First-principles data

CdMg₂Se₃ (Cmc2₁) by Meep, on r2SCAN with the gap of HSE06 -> WGP extinction ratio at λ = 193 nm 34.0 dB, optical transmittance of the wire grid at a wavelength of 193 nm 25 %